| formula | system | theory | remark | number of Bader electrons that the electrode gains from the defect | Bader charge of the Cl atom [e] |
|---|---|---|---|---|---|
| Cl-for-O substitution in a metal-insulator-metal structure of orthorhombic Hf0.5Zr0.5O2 with TiN(111) contacts | 1.6 Å from the electrode's outer plane at interface 1, at a site bonded to 3 Ti + 1 Zr, 6.3×10¹³ per cm² | HSE06 | one site in one model; the defect moves or rebonds away from this site; run without spin | 0.48 | -0.94 |